DFT results

When cubic perovskite SrTaO₃ is calculated with DFT-r2SCAN, the shear modulus is 88 GPa and the Young's modulus is 231 GPa.
When La₂Ni₄ZnSi₃ [#99] is calculated with DFT-r2SCAN (remark: the magnetic order is undecided), the magnetization M is 0.08 μB/atom.